Calculated properties

We ran ωB97M-V/SMD//B3LYP-D4 on the aqueous oxidation of the Si-Si bond of SiH(SiH3)2-SiH3 (a cluster model of silicon) by HO2⁻ (1 further explicit water, etchant at 1 mol/L, multistep oxidation) (remark: this method missed its lab check; with so few waters the barrier may be far off) and found that its ΔG‡(25 °C, largest rise from reactants or any earlier minimum) is 29.6 kJ mol⁻¹, its log10 of the pseudo-first-order Eyring rate constant per bond in s⁻¹ at 25 °C and 1 mol/L etchant is 7.6 and its base-10 logarithm of the second-order rate constant per bond in L/(mol·s) from the Eyring equation at 25 °C and infinite dilution is 7.6.

When aqueous In-O scission with H3PO4 as the etching species (InF2(H2O)-OIn(OH)2(H2O) cluster for In2O3) (3 further explicit waters, etchant at 1 mol/L, a path on which the metal first binds the new group) is calculated with PBE0-D3(BJ)/SMD//B3LYP-D4 (remark: this method missed its lab check; the metal has fewer neighbors than in many solids, so may react far more easily than its film; the metal may hold too few waters; ωB97M-V's barriers on metals are below measured ones; forms with a further bridge, which can be much lower, were left out), the Gibbs energy of activation at 25 °C taken as the largest increase from the reactants or any preceding minimum on or off the reaction path is 30.3 kJ mol⁻¹ and the log10 of the pseudo-first-order Eyring rate constant per bond in s⁻¹ at 25 °C and 1 mol/L etchant is 7.5.

We ran ωB97M-V/C-PCM//B3LYP-D4 on Si-Si bond breaking in Si(OH)-Si by OH⁻/N(CH3)4⁺ in water, corner site, ten-atom Si cage with H termination, (111)-face cluster model (3 further explicit waters, etchant at 1 mol/L, its parts already together, direct path with no adduct) (remark: this method missed its lab check; a lower path may exist) and found that its ΔG‡(25 °C, largest rise from reactants or any earlier minimum) is 63.7 kJ mol⁻¹ and its log10(k_Eyring/s⁻¹) per bond at 25 °C with 1 mol/L pre-associated etchant is 1.6.

When the aqueous cleavage of the Ge-O bond of Ge(GeH3)2(OH)-OGeH3 (a cluster model of germanium's native oxide) by water (3 further explicit waters, in pure water, direct path with no adduct) is calculated with ωB97M-V/C-PCM//B3LYP-D4 (remark: this method missed its lab check), the ΔG‡(25 °C, largest rise from reactants or any earlier minimum) is 97.6 kJ mol⁻¹ and the log10 of the reaction rate per bond in 1/s from the Eyring equation for pure water at 25 °C is -4.3.

When the aqueous cleavage of the Si-N bond of Si(OSiH3)2(NH2)-NHSiH3 (a cluster model of silicon oxynitride) by HF2⁻ with NH4⁺ (3 further explicit waters, etchant at 1 mol/L, its parts already together, associative path) is calculated with LC-ωPBE-D3(BJ)/SMD//B3LYP-D4 (remark: this method missed its lab check; probably overstates the barrier, as another protonated group would leave first; ωB97M-V's Si-N barriers are far below those from measured etch rates), the ΔG‡(25 °C, largest rise from reactants or any earlier minimum) is 35.6 kJ mol⁻¹ and the log10(k_Eyring/s⁻¹) per bond at 25 °C with 1 mol/L pre-associated etchant is 6.6.

We ran DLPNO-CCSD(T)/CBS//B3LYP-D4 plus ωB97M-V/SMD solvation on the aqueous cleavage of the Si-O bond of SiF2-O in the ring SiF2O(SiH2O) (a cluster model of strained SiO2) by F⁻ (3 further explicit waters, etchant at 1 mol/L, associative path) (remark: this method missed its lab check; rough, as its top isn't a saddle) and found that its ΔG‡(25 °C, largest rise from reactants or any earlier minimum) is 36.5 kJ mol⁻¹ and its log10 of the pseudo-first-order Eyring rate constant per bond in s⁻¹ at 25 °C and 1 mol/L etchant is 6.4.

We ran r2SCAN-D4/SMD//B3LYP-D4 on the Si-Si bond of SiH-Si at a corner of an H-terminated ten-atom silicon cluster (a (111) surface model), oxidized by H2O2 in the presence of HCl in water (3 further explicit waters, etchant at 1 mol/L, its parts already together, one-step oxidation) (remark: this method missed its lab check; another saddle is lower in this method) and found that its ΔG‡(25 °C, largest rise from reactants or any earlier minimum) is 103.8 kJ mol⁻¹ and its log10(k_Eyring/s⁻¹) per bond at 25 °C with 1 mol/L pre-associated etchant is -5.4.

We ran PBE0-D3(BJ)/SMD//B3LYP-D4 on the cleavage of the Si-N bond in Si(NHSiH3)2(NH2)-NH2 (Si3N4 cluster model) by aqueous HF in the presence of HCl (3 further explicit waters, etchant at 1 mol/L, its parts already together, an alternative to the lowest path found, associative path) (remark: this method missed its lab check; ωB97M-V's Si-N barriers are far below those from measured etch rates) and found that its ΔG‡(25 °C, largest rise from reactants or any earlier minimum) is 39.3 kJ mol⁻¹.

We ran ωB97M-V/SMD//B3LYP-D4 on water attack on SiH3-OH with Si–O bond rupture under aqueous conditions (3 further explicit waters, in pure water, associative path) (remark: this method missed its lab check) and found that its ΔG‡(25 °C, largest rise from reactants or any earlier minimum) is 94.6 kJ mol⁻¹ and its log10 of the reaction rate per bond in 1/s from the Eyring equation for pure water at 25 °C is -3.8.

We ran PBE0-D3(BJ)/SMD//B3LYP-D4 on Ga-N bond breaking by OH⁻(aq) in GaN modeled as a Ga(OH)F(H2O)-NHGa(OH)2(H2O) cluster (3 further explicit waters, etchant at 1 mol/L, hydrolysis) (remark: this method missed its lab check; the metal has fewer neighbors than in many solids, so may react far more easily than its film; the metal may hold too few waters; ωB97M-V's barriers on metals are below measured ones; forms with a further bridge, which can be much lower, were left out) and found that its ΔG‡(25 °C, largest rise from reactants or any earlier minimum) is 56.3 kJ mol⁻¹ and its log10 of the pseudo-first-order Eyring rate constant per bond in s⁻¹ at 25 °C and 1 mol/L etchant is 2.9.

We ran LC-ωPBE-D3(BJ)/SMD//B3LYP-D4 on B–O bond cleavage in B(OH)2-OSi(OH)3 (a borosilicate glass cluster model) by HF in aqueous solution (6 further explicit waters, etchant at 1 mol/L, associative path) (remark: this method missed its lab check) and found that its ΔG‡(25 °C, largest rise from reactants or any earlier minimum) is 48.9 kJ mol⁻¹ and its log10 of the pseudo-first-order Eyring rate constant per bond in s⁻¹ at 25 °C and 1 mol/L etchant is 4.2.

We ran ωB97M-V/SMD//B3LYP-D4 on aqueous-phase rupture of the Si–Ge linkage in SiH3-GeH3, a cluster mimicking SiGe, by OH⁻ in the presence of N(CH3)4⁺ (3 further explicit waters, etchant at 1 mol/L, its parts already together, associative path) (remark: this method missed its lab check; ωB97M-V's barriers for Ge and SiGe are far above those from measured etch rates) and found that its ΔG‡(25 °C, largest rise from reactants or any earlier minimum) is 45.9 kJ mol⁻¹ and its log10(k_Eyring/s⁻¹) per bond at 25 °C with 1 mol/L pre-associated etchant is 4.7.

We ran PBE0-D3(BJ)/SMD//B3LYP-D4 on the Si(CH3)(OH)2-OH + H2O reaction (aqueous, H3PO4-assisted, Si-O cleavage, low-k OSG cluster model) (3 further explicit waters, etchant at 1 mol/L, an alternative to the lowest path found, direct path with no adduct) (remark: this method missed its lab check) and found that its ΔG‡(25 °C, largest rise from reactants or any earlier minimum) is 84.3 kJ mol⁻¹.

When In-P bond breaking by OH⁻(aq) in InP modeled as an In(OH)2(H2O)-PH2 cluster (2 further explicit waters, etchant at 1 mol/L, hydrolysis) is calculated with r2SCAN-D4/SMD//B3LYP-D4 (remark: this method missed its lab check; the metal has fewer neighbors than in many solids, so may react far more easily than its film; the metal may hold too few waters; ωB97M-V's barriers on metals are below measured ones), the ΔG‡(25 °C, largest rise from reactants or any earlier minimum) is 100.5 kJ mol⁻¹ and the log10 of the pseudo-first-order Eyring rate constant per bond in s⁻¹ at 25 °C and 1 mol/L etchant is -4.8.

When the breaking of the In-O bond in [In(OH)3-OSi(OH)3]⁻ (a model cluster for indium silicate) by HF in aqueous solution (3 further explicit waters, etchant at 1 mol/L, a path on which the metal first binds the new group) is calculated with ωB97M-V/SMD//B3LYP-D4 (remark: this method missed its lab check; the metal has fewer neighbors than in many solids, so may react far more easily than its film; the metal may hold too few waters; ωB97M-V's barriers on metals are below measured ones; forms with a further bridge, which can be much lower, were left out), the ΔG‡(25 °C, largest rise from reactants or any earlier minimum) is 30.7 kJ mol⁻¹ and the log10 of the pseudo-first-order Eyring rate constant per bond in s⁻¹ at 25 °C and 1 mol/L etchant is 7.4.

When H3O⁺-assisted cleavage of the Mo–N bond in MoO2(OH)-NHMoO2OH (a model cluster for the oxidized molybdenum nitride surface) by HF in water (3 further explicit waters, etchant at 1 mol/L, its parts already together, a path on which the metal first binds the new group) is calculated with r2SCAN-D4/SMD//B3LYP-D4 (remark: this method missed its lab check; the metal has fewer neighbors than in many solids, so may react far more easily than its film; the metal may hold too few waters; ωB97M-V's barriers on metals are below measured ones; forms with a further bridge, which can be much lower, were left out), the ΔG‡(25 °C, largest rise from reactants or any earlier minimum) is 27.2 kJ mol⁻¹ and the log10(k_Eyring/s⁻¹) per bond at 25 °C with 1 mol/L pre-associated etchant is 8.0.

When F⁻-induced Ti–O bond scission in the TiO2 model cluster Ti(OH)3-OTi(OH)3 in water (no further explicit waters, etchant at 1 mol/L, a path on which the metal first binds the new group) is calculated with PBE0-D3(BJ)/SMD//B3LYP-D4 (remark: this method missed its lab check; the metal has fewer neighbors than in many solids, so may react far more easily than its film; the metal may hold too few waters; with so few waters the barrier may be far off; ωB97M-V's barriers on metals are below measured ones; forms with a further bridge, which can be much lower, were left out), the ΔG‡(25 °C, largest rise from reactants or any earlier minimum) is 51.7 kJ mol⁻¹ and the log10 of the pseudo-first-order Eyring rate constant per bond in s⁻¹ at 25 °C and 1 mol/L etchant is 3.7.

We ran r2SCAN-D4/SMD//B3LYP-D4 on the aqueous cleavage of the Si-H bond of Si(SiH3)2F-H (a cluster model of silicon) by water (helped by H3PO4) (3 further explicit waters, etchant at 1 mol/L, associative path) (remark: this method missed its lab check) and found that its ΔG‡(25 °C, largest rise from reactants or any earlier minimum) is 80.3 kJ mol⁻¹ and its log10 of the pseudo-first-order Eyring rate constant per bond in s⁻¹ at 25 °C and 1 mol/L etchant is -1.3.

When Ge-Si bond breaking by OH⁻(aq) in SiGe modeled as a GeH2(SiH3)-SiH3 cluster (2 further explicit waters, etchant at 1 mol/L, direct path with no adduct) is calculated with PBE0-D3(BJ)/SMD//B3LYP-D4 (remark: this method missed its lab check; ωB97M-V's barriers for Ge and SiGe are far above those from measured etch rates), the ΔG‡(25 °C, largest rise from reactants or any earlier minimum) is 102.8 kJ mol⁻¹ and the log10 of the pseudo-first-order Eyring rate constant per bond in s⁻¹ at 25 °C and 1 mol/L etchant is -5.2.

We ran ωB97M-V/C-PCM//B3LYP-D4 on Sn–O bond cleavage by HF in the tin silicate cluster model SnF3-OSi(OH)3 in aqueous solution (3 further explicit waters, etchant at 1 mol/L, a path on which the metal first binds the new group) (remark: this method missed its lab check; the metal has fewer neighbors than in many solids, so may react far more easily than its film; the metal may hold too few waters; ωB97M-V's barriers on metals are below measured ones; forms with a further bridge, which can be much lower, were left out) and found that its ΔG‡(25 °C, largest rise from reactants or any earlier minimum) is 45.5 kJ mol⁻¹ and its log10 of the pseudo-first-order Eyring rate constant per bond in s⁻¹ at 25 °C and 1 mol/L etchant is 4.8.

When the bond-breaking attack of HF with H3O⁺ on the Si–Si bond of the Si model cluster Si(SiH3)3-SiH3 in water (3 further explicit waters, etchant at 1 mol/L, its parts already together, direct path with no adduct) is calculated with LC-ωPBE-D3(BJ)/SMD//B3LYP-D4 (remark: this method missed its lab check), the ΔG‡(25 °C, largest rise from reactants or any earlier minimum) is 186.5 kJ mol⁻¹ and the log10(k_Eyring/s⁻¹) per bond at 25 °C with 1 mol/L pre-associated etchant is -19.9.

When the reaction in water in which HO2⁻ retains its O–O bond while cleaving the Si–O bond of a Si(OH)F2-OSi(OH)3 cluster used to model SiO2 (3 further explicit waters, etchant at 1 mol/L, associative path) is calculated with PBE0-D3(BJ)/SMD//B3LYP-D4 (remark: this method missed its lab check), the Gibbs energy of activation at 25 °C taken as the largest increase from the reactants or any preceding minimum on or off the reaction path is 77.3 kJ mol⁻¹ and the log10 of the pseudo-first-order Eyring rate constant per bond in s⁻¹ at 25 °C and 1 mol/L etchant is -0.8.

When the aqueous cleavage of the Si-Si bond of SiF3-SiH2PH2 (a cluster model of phosphorus-doped silicon) by water (3 further explicit waters, in pure water, associative path) is calculated with LC-ωPBE-D3(BJ)/SMD//B3LYP-D4 (remark: this method missed its lab check), the ΔG‡(25 °C, largest rise from reactants or any earlier minimum) is 103.4 kJ mol⁻¹ and the log10 of the reaction rate per bond in 1/s from the Eyring equation for pure water at 25 °C is -5.3.

We ran ωB97M-V/C-PCM//B3LYP-D4 on H3O⁺-promoted hydrolysis in water of the Sn-O bond in SnF3-OSi(OH)3, a cluster model of tin silicate (3 further explicit waters, etchant at 1 mol/L, hydrolysis) (remark: this method missed its lab check; the metal has fewer neighbors than in many solids, so may react far more easily than its film; the metal may hold too few waters; ωB97M-V's barriers on metals are below measured ones; forms with a further bridge, which can be much lower, were left out) and found that its ΔG‡(25 °C, largest rise from reactants or any earlier minimum) is 41.6 kJ mol⁻¹ and its log10 of the pseudo-first-order Eyring rate constant per bond in s⁻¹ at 25 °C and 1 mol/L etchant is 5.5.

When Zr-O bond breaking by OH⁻(aq) in ZrO2 modeled as a Zr(OH)2F-OZr(OH)3 cluster (3 further explicit waters, etchant at 1 mol/L, hydrolysis) is calculated with ωB97M-V/SMD//B3LYP-D4 (remark: this method missed its lab check; the metal has fewer neighbors than in many solids, so may react far more easily than its film; the metal may hold too few waters; ωB97M-V's barriers on metals are below measured ones; forms with a further bridge, which can be much lower, were left out), the ΔG‡(25 °C, largest rise from reactants or any earlier minimum) is 51.5 kJ mol⁻¹ and the log10 of the pseudo-first-order Eyring rate constant per bond in s⁻¹ at 25 °C and 1 mol/L etchant is 3.8.

We ran LC-ωPBE-D3(BJ)/SMD//B3LYP-D4 on aqueous Si–Si bond cleavage in SiH(OH)2-SiH3 (a cluster model of silicon) by H2O with the assistance of H3PO4 (3 further explicit waters, etchant at 1 mol/L, direct path with no adduct) (remark: this method missed its lab check) and found that its ΔG‡(25 °C, largest rise from reactants or any earlier minimum) is 116.3 kJ mol⁻¹ and its log10 of the pseudo-first-order Eyring rate constant per bond in s⁻¹ at 25 °C and 1 mol/L etchant is -7.6.

We ran ωB97M-V/SMD//B3LYP-D4 on the Zr-N bond-breaking reaction in wet etching of an oxidized zirconium nitride surface (modeled as the cluster Zr(OH)3-NHZr(OH)3) by aqueous HCl (3 further explicit waters, etchant at 1 mol/L, its parts already together, a path on which the metal first binds the new group) (remark: this method missed its lab check; the metal has fewer neighbors than in many solids, so may react far more easily than its film; the metal may hold too few waters; ωB97M-V's barriers on metals are below measured ones; forms with a further bridge, which can be much lower, were left out) and found that its ΔG‡(25 °C, largest rise from reactants or any earlier minimum) is 47.9 kJ mol⁻¹ and its log10(k_Eyring/s⁻¹) per bond at 25 °C with 1 mol/L pre-associated etchant is 4.4.

When the aqueous oxidation of the Ge-Si bond of Ge(OH)-Si at a corner of a ten-atom cage cut from silicon and capped with H, as on a (111) face, with Si elsewhere (a cluster model of SiGe) by H2O2 (3 further explicit waters, etchant at 1 mol/L, an alternative to the lowest path found, multistep oxidation) is calculated with ωB97M-V/C-PCM//B3LYP-D4 (remark: this method missed its lab check; ωB97M-V's barriers for Ge and SiGe are far above those from measured etch rates), the ΔG‡(25 °C, largest rise from reactants or any earlier minimum) is 91.2 kJ mol⁻¹.

When the cleavage of the Si–N bond of the silicon nitride cluster model Si(OH)3-NH2 by H3PO4 in aqueous solution (no further explicit waters, etchant at 1 mol/L, associative path) is calculated with ωB97M-V/C-PCM//B3LYP-D4 (remark: this method missed its lab check; ωB97M-V's Si-N barriers are far below those from measured etch rates), the ΔG‡(25 °C, largest rise from reactants or any earlier minimum) is 14.7 kJ mol⁻¹ and the log10 of the pseudo-first-order Eyring rate constant per bond in s⁻¹ at 25 °C and 1 mol/L etchant is 10.2.

We ran ωB97M-V/SMD//B3LYP-D4 on wet-etch cleavage of the Si-C bond of SiF3-CF3 by HF2⁻ in water (cluster stand-in for an as-deposited or plasma-exposed low-k film) (3 further explicit waters, etchant at 1 mol/L, an alternative to the lowest path found, associative path) (remark: this method missed its lab check; rough, as a constrained structure stands in for a saddle) and found that its ΔG‡(25 °C, largest rise from reactants or any earlier minimum) is 114.4 kJ mol⁻¹.

When the aqueous cleavage of the Ge-Ge bond of Ge(OGeH3)(GeH3)2-GeH3 (a cluster model of germanium under its native oxide) by water (3 further explicit waters, in pure water, an alternative to the lowest path found, direct path with no adduct) is calculated with ωB97M-V/SMD//B3LYP-D4 (remark: this method missed its lab check; ωB97M-V's barriers for Ge and SiGe are far above those from measured etch rates), the ΔG‡(25 °C, largest rise from reactants or any earlier minimum) is 145.0 kJ mol⁻¹.

When the reaction in water in which HO2⁻ retains its O–O bond while cleaving the Si–O bond of a SiF3-OSi(OH)3 cluster used to model SiO2 (3 further explicit waters, etchant at 1 mol/L, associative path) is calculated with r2SCAN-D4/SMD//B3LYP-D4 (remark: this method missed its lab check), the ΔG‡(25 °C, largest rise from reactants or any earlier minimum) is 41.6 kJ mol⁻¹ and the log10 of the pseudo-first-order Eyring rate constant per bond in s⁻¹ at 25 °C and 1 mol/L etchant is 5.5.